Calculated properties

- hydrogen interstitial (H_i) in the vicinity of the interface between HfO2/SiO2 and Si0.5Ge0.5(001) coherently strained to silicon, 6.7 Å into the Si0.5Ge0.5 from interface 1, the upper (001) face of Si0.5Ge0.5 against SiO2, bonded to 1 Ge + 1 Si at charge +1, bonded to 1 Si at charge -1: HSE (remark: one site in one model; a metastable level; includes a wider rearrangement of the stack; its depth differs with its charge; this method missed its lab check) +1/0 CTL relative to the Si0.5Ge0.5 VBM 0.56 eV, thermodynamic transition level (+1/0), energy below the conduction band edge of Si0.5Ge0.5 0.17 eV, thermodynamic transition level ε(+1/0) relative to the valence band maximum of amorphous SiO2 5.07 eV, E_CBM(a-SiO2) − ε(+1/0) 2.40 eV, thermodynamic transition level ε(+1/0) relative to the valence band maximum of amorphous HfO2 4.29 eV, E_CBM(a-HfO2) − ε(+1/0) 1.26 eV
- near-interface Si vacancy in a pseudomorphic Si0.5Ge0.5/Si(001) heterostructure, 3.5 Å into the Si0.5Ge0.5 from interface 1, at a site bonded to 2 Ge + 2 Si: HSE (remark: one site in one model; this method missed its lab check) 0/-1 CTL relative to the Si0.5Ge0.5 VBM 0.37 eV, thermodynamic transition level (0/-1), energy below the conduction band edge of Si0.5Ge0.5 0.37 eV, 0/-1 trap level above the silicon valence band edge 0.88 eV, (0/-1) charge transition level below the CBM of Si 0.25 eV, -1/-2 CTL relative to the Si0.5Ge0.5 VBM 0.51 eV, thermodynamic transition level (-1/-2), energy below the conduction band edge of Si0.5Ge0.5 0.23 eV
- interstitial hydrogen near the interface of SiO2 with Si0.5Ge0.5(001) pseudomorphically strained to Si, 8.4 Å into the Si0.5Ge0.5 from interface 1, bonded to 1 Ge + 1 Si at charge +1, bonded to 1 Si at charge -1: r²SCAN (remark: one site in one model; the same calculation in HSE06 missed its lab check) +1/-1 CTL relative to the Si0.5Ge0.5 VBM 0.04 eV